First-principles data

hybrid DFT (HSE06) run on trigonal AcFeIO₆ in P312, no. 149 finished: theoretical band-gap energy = 1.15 eV
hybrid DFT (HSE06) run on triclinic C₈H₁₈N₁₀S₂ in P1̄, no. 2 finished: theoretical band-gap energy = 3.33 eV
hybrid DFT (HSE06) run on orthorhombic PNF₂ in Cmc2₁, no. 36 finished: theoretical band-gap energy = 7.66 eV
hybrid DFT (HSE06) run on monoclinic K₂PuCl₄F₂ in C2/m, no. 12 finished: theoretical band-gap energy = 2.89 eV